DFT results

Within r²SCAN, Ag3Al intermetallic (space group P-6m2, #187) is found to have a DOS near EF (about ±0.2 eV) of 0.185 states/eV per atom. Within PET-OMAD-S (machine-learned potential), a neutral native Ga interstitial in BaAuZn2Ga intermetallic (space group I4mm, #107) (25-atom cell, μi = μi(pure element)) is found to have a formation energy E_f of 0.88 eV. Within optB88-vdW, an ordered Hg0.25Zn0.75Se(11-20) slab (space group P3m1, #156) (8.1 Å slab) (remark: doubtful: it includes the strain energy of another functional's geometry) is found to have a surface energy γ of 0.38 J m-2. the magnesium lanthanum nickel silicide MgLaNi2Si2 (space group P-3m1, #164) was studied in r²SCAN, where its volume per atom equals 17.0 A^3/atom. Within HSE, TlCoCl3 (space group P63/mmc) is found to have a net spin moment of 0.60 μB per atom. Within GGA-PBEsol, the (100) surface plane of VAu intermetallic (space group P21/m, #11) (5.5 Å slab) is found to have a computed energy band gap of 0.00 eV. Within r²SCAN, a Fe dopant on a Mo site in A15 Mo3Ge (space group Pm-3n, #223) (1 of 24 replaced) is found to have a DOS near EF (about ±0.4 eV) of 0.502 states/eV per atom, a spin polarisation of the electronic states near the Fermi level of 1.65 %, a M_tot per cell of 2.857 Bohr magnetons and a maximum atom-resolved spin moment of 2.775 Bohr magnetons. A neutral In antisite on the Au site (site 3 of 7) in Au12CuIn3 intermetallic (space group Amm2, #38) (32-atom cell, μi = μi(pure element)) was studied in HSE (remark: doubtful: it includes the strain energy of another functional's geometry), where its formation energy E_f equals -0.31 eV. A Se dopant on a Te site (next to 2 Bi, 3 In and 1 Sb) in In2BiSbTe4 (space group P2/m, #10) (1 of 16 replaced) was studied in r²SCAN+D3(BJ) (remark: doubtful: it includes the strain energy of another functional's geometry), where its substitution energy equals -0.27 eV. Within AM05, the (110) surface plane of AuAg intermetallic (space group Pmma, #51) (12.2 Å slab) is found to have a DOS near EF (about ±0.2 eV) of 0.287 states/eV per atom. Ir3ZnGa2 (space group P4/mmm) was studied in r²SCAN, where its DOS near EF (about ±0.4 eV) equals 0.186 states/eV per atom. Within r²SCAN+rVV10, a rock salt YSb(001) slab (space group Fm-3m, #225) (9.2 Å slab) is found to have a computed energy band gap of 0.00 eV. The (001) surface plane of copper indium antimonide CuIn2Sb2 (space group P21/c, #14) (11.2 Å slab) was studied in rev-vdW-DF2 (remark: doubtful: it includes the strain energy of another functional's geometry), where its surface energy γ equals 0.52 J m-2. In experiments on bulk TlBr (Pm-3m), the band gap is 2.7 eV. The (10-10) surface of TlBr (space group P63/mmc) (11.6 Å film) was studied in GW (G0W0@r²SCAN), where its computed energy band gap equals 4.45 eV. Within r²SCAN, MgYAgCu intermetallic (space group F-43m, #216) is found to have a DOS near EF (about ±0.4 eV) of 0.623 states/eV per atom. Within HSE, a Cd dopant on a Pd site in MgPd3Au3 intermetallic (space group P63/m, #176) (1 of 12 replaced) (remark: doubtful: it includes the strain energy of another functional's geometry) is found to have a substitution energy of -0.09 eV. ZrTiNi4Al2 intermetallic (space group P4/mmm, #123) was studied in r²SCAN, where its volume per atom equals 13.3 A^3/atom. an YAsS(010) slab (space group Pnma, #62) (5.7 Å slab) was studied in HSE, where its computed energy band gap equals 0.00 eV. Within r²SCAN+SOC, a Hf dopant on a Zr site (site 1 of 2) in zirconium tungsten titanium carbide Zr2WTi2C5 (space group R3m, #160) (1 of 8 replaced) (remark: doubtful: it includes the strain energy of another functional's geometry) is found to have a substitution energy of -0.24 eV. The (110) surface plane of In3Ga2Sn2 intermetallic (space group C2/m, #12) (9.1 Å slab) was studied in r²SCAN, where its computed energy band gap equals 0.00 eV. Within GGA-PBEsol, a neutral Co-site vacancy in CoCuAl intermetallic (space group P21/m, #11) (24-atom cell, μi = μi(pure element)) is found to have a formation energy E_f of 0.90 eV. Within optB86b-vdW, the (010) surface plane of Sc6IrAg5 intermetallic (space group Cmmm, #65) (21.4 Å slab) (remark: doubtful: it includes the strain energy of another functional's geometry) is found to have a surface energy γ of 1.33 J m-2. Within HSE, a MgCN2(110) slab (space group I-42d, #122) (12.6 Å slab) (remark: doubtful: the cells may differ in a second way, such as a distortion that only some of them made, so their differences needn't come from the stated change) is found to have an electron affinity (EA) of 1.83 eV. The (100) surface plane of Ag2Al intermetallic (space group P4/nmm, #129) (5.7 Å slab) was studied in r²SCAN+SOC, where its surface energy γ equals 0.91 J m-2.